{"formula": "FeV2(PO4)3", "sg": "P-1", "xc": "r²SCAN+U shifted to the HSE06 gap", "computed absorption threshold measured from the band-gap energy [eV]": 0.03, "photon energy at which the direct absorption coefficient reaches 10 μm⁻¹ [eV]": 1.56, "photovoltaic efficiency limit of a 0.5 μm film from direct optical transitions [%]": 24.1}